Q: What does DFT-r2SCAN give for iron on the boron sublattice at the As-core 90° Shockley partial dislocation in BAs (F-43m) (Burgers vector 1/6⟨112⟩, line along ⟨110⟩, glide plane (111), core structure: glide set, with the double-period reconstruction, one defect per 13.5 Å of line) (remark: an electronic state is unsure)?
A: The distance from Fe to its nearest atom (in the bulk, charge -1) is 2.26 Å, the Löwdin charge of Fe (in the bulk, charge -1) is 0.81 e and the Hirshfeld moment of Fe (in the bulk, charge -1) is 3.03 μB.

Task: estimate the DFT-r2SCAN result for interstitial Fe in a-SiN:H with 20 at.% H (in the +2 charge state, mean over the most stable site of each cell) (remark: this method missed its lab check; the glass is a bond-switching model; the guest binds to a flaw of the glass in some cells).
Answer: distance from Fe to its nearest atom 1.91 Å